## Pb4Ga4GeS12 (space group P-421c)
r²SCAN results
E_hull: 6 meV per atom
cohesive energy Ec: 3.68 eV per atom
ρ_calc: 5.12 g cm⁻³
ΔHf (incl. SOC): -0.687 eV per atom
expt.: density = 5.281 g/cm³ (tetragonal, calculated from X-ray cell)